First-principles data

DD-r2SCAN run on monoclinic hafnia (P21/c), niobium incorporated on the hafnium sublattice paired with silicon incorporated on the hafnium sublattice, net spin moment: 1 μB for charge +2, 0 μB for charge +1 (remark: the same atoms are lower as another defect; such barriers missed their lab check, and real ones can be far lower) finished: classical capture barrier from the configuration-coordinate curves (electron capture at charge +2) = 2.47 eV
HSE06 run on low quartz (silicon dioxide), fluorine incorporated on the oxygen sublattice paired with a vacant oxygen site, net spin moment: 0 μB for charge +1, 1 μB for charge 0 (remark: one vibration describes it poorly; from an extrapolated curve; such barriers missed their lab check, and real ones can be far lower) finished: classical capture barrier from the configuration-coordinate curves (electron capture at charge +1) = 0.04 eV
DD-r2SCAN run on diamond cubic Si (Fd-3m), Ga on Si's site next to Te on Si's site, net spin 0 μB at charge +1 and 1 μB at charge 0 (remark: depends on the cell's size; from an extrapolated curve; such barriers missed their lab check, and real ones can be far lower) finished: classical capture barrier from the configuration-coordinate curves (electron capture at charge +1) = 0.13 eV
DD-r2SCAN run on wurtzite beryllia (P63mc), vacant oxygen site, net spin moment: 0 μB for charge 0, 1 μB for charge -1 (remark: one charge is never the lowest (negative U); the carrier changes its orbital on the way; from an extrapolated curve; such barriers missed their lab check, and real ones can be far lower) finished: classical capture barrier from the configuration-coordinate curves (electron capture at charge 0) = 0.01 eV
HISS run on 4H-silicon carbide (P63mc), aluminum incorporated on the silicon sublattice paired with an interstitial fluorine atom, Si(h) site, total magnetization 0 μ_B (q = 0) and 1 μ_B (q = -1), metastable structure at q = 0 (remark: one charge is never the lowest (negative U); the carrier changes its orbital on the way; one vibration describes it poorly; such barriers missed their lab check, and real ones can be far lower) finished: classical capture barrier from the configuration-coordinate curves (hole capture at charge -1) = 0.00 eV
HSE06 run on monoclinic zirconium dioxide, gold incorporated on the zirconium sublattice, net spin moment: 1 μB for charge -4, 0 μB for charge -5 (remark: it has rearranged away from the named sites; one charge is never the lowest (negative U); an unsure charge correction; such barriers missed their lab check, and real ones can be far lower) finished: classical capture barrier from the configuration-coordinate curves (electron capture at charge -4) = 0.01 eV, Marcus capture barrier (electron capture at charge -4) = 0.00 eV
r2SCAN run on BN (F-43m), vacancy of B, net spin 1 μB at charge -2 and 0 μB at charge -3 (remark: such barriers missed their lab check, and real ones can be far lower) finished: classical capture barrier from the configuration-coordinate curves (electron capture at charge -2) = 0.93 eV, Marcus capture barrier (electron capture at charge -2) = 1.50 eV
HISS run on quartz-type germania, vacant germanium site, net spin moment: 1 μB for charge -3, 0 μB for charge -4 (remark: one charge is never the lowest (negative U); an unsure charge correction; one vibration describes it poorly; from an extrapolated curve; such barriers missed their lab check, and real ones can be far lower) finished: classical capture barrier from the configuration-coordinate curves (hole capture at charge -4) = 1.83 eV
HISS run on α-aluminum oxide (R-3c), interstitial tungsten atom, spin state with total moment 0 μB for defect charge +6 and 1 μB for defect charge +5, metastable form of the defect at charge +5 (remark: the same atoms are lower as another defect; one charge is never the lowest (negative U); an unsure charge correction; such barriers missed their lab check, and real ones can be far lower) finished: classical capture barrier from the configuration-coordinate curves (hole capture at charge +5) = 0.07 eV, Marcus capture barrier (hole capture at charge +5) = 0.07 eV
r2SCAN run on aluminum nitride, chlorine incorporated on the nitrogen sublattice, net spin moment: 0 μB for charge +2, 1 μB for charge +1 (remark: such barriers missed their lab check, and real ones can be far lower) finished: classical capture barrier from the configuration-coordinate curves (hole capture at charge +1) = 1.89 eV
HISS run on tetragonal rutile stannic oxide, carbon incorporated on the oxygen sublattice, m = 0 μB (q = +4) and 1 μB (q = +3), metastable geometry for q = +4 and +3 (remark: it has rearranged away from the named sites; one charge is never the lowest (negative U); the same atoms are lower as another defect; an unsure charge correction; from an extrapolated curve; such barriers missed their lab check, and real ones can be far lower) finished: classical capture barrier from the configuration-coordinate curves (electron capture at charge +4) = 0.00 eV, Marcus capture barrier (electron capture at charge +4) = 0.00 eV, Marcus capture barrier (hole capture at charge +3) = 0.20 eV
r2SCAN run on wurtzite ZnO (P63mc), S on O's site next to a vacancy of O, net spin 0 μB at charge +2 and 1 μB at charge +1, in a metastable form at charge +1 (remark: one charge is never the lowest (negative U); from an extrapolated curve; such barriers missed their lab check, and real ones can be far lower) finished: classical capture barrier from the configuration-coordinate curves (electron capture at charge +2) = 0.13 eV, Marcus capture barrier (electron capture at charge +2) = 0.14 eV, Marcus capture barrier (hole capture at charge +1) = 0.00 eV
HSE06 run on zircon-type ZrSiO4, nitrogen incorporated on the oxygen sublattice, net spin moment: 0 μB for charge +1, 1 μB for charge 0 (remark: one charge is never the lowest (negative U); the same atoms are lower as another defect; a lower electronic state was found; the carrier changes its orbital on the way; one vibration describes it poorly; from an extrapolated curve; such barriers missed their lab check, and real ones can be far lower) finished: classical capture barrier from the configuration-coordinate curves (electron capture at charge +1) = 0.00 eV
DD-r2SCAN run on tetragonal SrTiO3 (I4/mcm), Ag on Ti's site, net spin 1 μB at charge -2 and 0 μB at charge -3 (remark: depends on the cell's size; may include a distortion of the host itself; from an extrapolated curve; such barriers missed their lab check, and real ones can be far lower) finished: classical capture barrier from the configuration-coordinate curves (hole capture at charge -3) = 0.54 eV
HSE06 run on beta-Ga2O3 (C2/m), Nb on Ga's site, on the Ga site with 6 O neighbours at a mean 2.00 Å, net spin 0 μB at charge +2 and 1 μB at charge +1 (remark: from an extrapolated curve; such barriers missed their lab check, and real ones can be far lower) finished: classical capture barrier from the configuration-coordinate curves (electron capture at charge +2) = 0.00 eV
HSE06 run on zincblende SiGe, antimony incorporated on the silicon sublattice paired with a vacant silicon site, ordered compound, not a random alloy, M_tot(q = 0) = 1 μB, M_tot(q = -1) = 2 μB (remark: the same atoms are lower as another defect; the spin is unsure; from an extrapolated curve; such barriers missed their lab check, and real ones can be far lower) finished: classical capture barrier from the configuration-coordinate curves (electron capture at charge 0) = 0.54 eV, classical capture barrier from the configuration-coordinate curves (hole capture at charge -1) = 0.35 eV
HISS run on hexagonal La2O3 (P-3m1), Ge on La's site, net spin 1 μB at charge 0 and 0 μB at charge -1, in a metastable form at charge 0 (remark: one charge is never the lowest (negative U); the host also self-traps holes; such barriers missed their lab check, and real ones can be far lower) finished: classical capture barrier from the configuration-coordinate curves (hole capture at charge -1) = 0.60 eV, Marcus capture barrier (hole capture at charge -1) = 0.43 eV
DD-r2SCAN run on bixbyite indium(III) oxide (Ia-3), tellurium incorporated on the oxygen sublattice, net spin moment: 1 μB for charge +1, 0 μB for charge 0 (remark: one charge is never the lowest (negative U); the host also self-traps holes; from an extrapolated curve; such barriers missed their lab check, and real ones can be far lower) finished: classical capture barrier from the configuration-coordinate curves (hole capture at charge 0) = 0.94 eV
DD-r2SCAN run on HZO (Pc), carbon incorporated on the oxygen sublattice paired with an interstitial hydrogen atom, on the O sublattice with 2 Hf and 2 Zr neighbours, average bond length 2.19 Å, total magnetization 1 μB for q = 0 and 0 μB for q = -1, in a metastable structure at q = 0 (remark: one charge is never the lowest (negative U); the host also self-traps holes; from an extrapolated curve; such barriers missed their lab check, and real ones can be far lower) finished: classical capture barrier from the configuration-coordinate curves (hole capture at charge -1) = 1.03 eV
r2SCAN run on cubic yttria (Ia-3), iron incorporated on the yttrium sublattice, on Y bonded to 6 O at 2.28 Å on average, magnetization 3 μB per cell at charge +2 and 4 μB per cell at charge +1 (remark: a lower electronic state was found; the carrier changes its orbital on the way; the host also self-traps holes; such barriers missed their lab check, and real ones can be far lower) finished: classical capture barrier from the configuration-coordinate curves (hole capture at charge +1) = 0.08 eV
DD-r2SCAN run on magnesia, gallium incorporated on the magnesium sublattice, net spin moment: 0 μB for charge +1, 1 μB for charge 0 (remark: one charge is never the lowest (negative U); from an extrapolated curve; such barriers missed their lab check, and real ones can be far lower) finished: classical capture barrier from the configuration-coordinate curves (electron capture at charge +1) = 0.04 eV, Marcus capture barrier (electron capture at charge +1) = 0.05 eV
HSE06 run on IGZO (P2/m), nitrogen incorporated on the oxygen sublattice paired with a vacant zinc site, with an ordered cation distribution, O site with local environment 2 Ga + 2 Zn, mean neighbour distance 2.03 Å, net spin moment 0 μB when the charge is -1 and 1 μB when it is -2, in a metastable geometry when it is -1 (remark: one charge is never the lowest (negative U); a lower electronic state was found; such barriers missed their lab check, and real ones can be far lower) finished: classical capture barrier from the configuration-coordinate curves (electron capture at charge -1) = 0.53 eV, Marcus capture barrier (electron capture at charge -1) = 0.75 eV, classical capture barrier from the configuration-coordinate curves (hole capture at charge -2) = 0.00 eV, Marcus capture barrier (hole capture at charge -2) = 0.00 eV
r2SCAN run on gallium(III) nitride, iron incorporated on the gallium sublattice paired with an interstitial fluorine atom, spin state with total moment 3 μB for defect charge +1 and 4 μB for defect charge 0, metastable form of the defect at charge +1 (remark: the same atoms are lower as another defect; the pair isn't bound at some charges; one charge would lose its carrier to a band; from an extrapolated curve; such barriers missed their lab check, and real ones can be far lower) finished: classical capture barrier from the configuration-coordinate curves (electron capture at charge +1) = 1.98 eV, Marcus capture barrier (hole capture at charge 0) = 0.09 eV
HISS run on C (Fd-3m), Ge on C's site next to interstitial H, net spin 1 μB at charge 0 and 0 μB at charge -1, in a metastable form at charge 0 (remark: the pair isn't bound at some charges; such barriers missed their lab check, and real ones can be far lower) finished: classical capture barrier from the configuration-coordinate curves (electron capture at charge 0) = 1.76 eV